r2SCAN run on monoclinic AuCdGaTe₃ (#8) finished: Hill-averaged shear modulus G_H = 17.05 GPa, Hill Young's modulus E_H = 45.68 GPa, VRH Poisson's ratio = 0.340, v_L (polycrystal) = 3.258 km s⁻¹, transverse acoustic velocity v_T in polycrystalline form = 1.604 km s⁻¹, Θ_D (elastic) = 169.2 K
SevenNet-l3i5 (machine-learned potential) run on orthorhombic ZrTi₂N (#65) finished: Hill-averaged shear modulus G_H = 44.42 GPa, Hill Young's modulus E_H = 118.0 GPa, VRH Poisson's ratio = 0.329, v_L (polycrystal) = 5.643 km s⁻¹, transverse acoustic velocity v_T in polycrystalline form = 2.852 km s⁻¹, Θ_D (elastic) = 383.6 K